HSE06+SOC gives conduction-band electrons in monoclinic Ag3BiCd2O6 [C2/m] an absolute Seebeck coefficient S(T = 900 K) at doping level N = 1e+18 cm⁻³ of -299 μV K⁻¹, an absolute Seebeck coefficient S(T = 900 K) at doping level N = 1e+19 cm⁻³ of -291 μV K⁻¹ and an absolute Seebeck coefficient S(T = 900 K) at doping level N = 1e+20 cm⁻³ of -127 μV K⁻¹. HSE06+SOC gives conduction-band electrons in orthorhombic BaCaMgSbP [Cmc2_1] an absolute Seebeck coefficient S(T = 900 K) at doping level N = 1e+18 cm⁻³ of -545 μV K⁻¹, an absolute Seebeck coefficient S(T = 900 K) at doping level N = 1e+19 cm⁻³ of -350 μV K⁻¹, an absolute Seebeck coefficient S(T = 900 K) at doping level N = 1e+20 cm⁻³ of -169 μV K⁻¹ and an absolute Seebeck coefficient S(T = 900 K) at doping level N = 1e+21 cm⁻³ of -59 μV K⁻¹.